## α-cristobalite SiO2(101) slab bearing 4.9 NH2 per square nanometer of surface, band of the C-C stretch of CH3 bonded to C (mixed with the N-C stretch of CH3 bonded to N; 2 modes per cell) at the reacting site after the step N-H* + Hf(NEtMe)4 → N-Hf(NEtMe)3* + HNEtMe, lateral cell size 1.6 nm²
DFT (PBEsol) results
remark: one of several forms of this termination; the product may have lower forms
mean bond distance of the stretching bonds: 1.518 Å

## H-covered Si(001)-2×1, band of the Si-H stretch of SiH2 bonded to two Si (the lower in wavenumber of 2 such; one mode per cell) at the reacting site before the step H* + H* → H2(g) (with one atom from each of two neighbouring top atoms that aren't dimerised (SiH-H and GeH-H); each site atom also has an outer H), 2.4 nm² cell
DFT (PBEsol) results
mean bond distance of the stretching bonds: 1.509 Å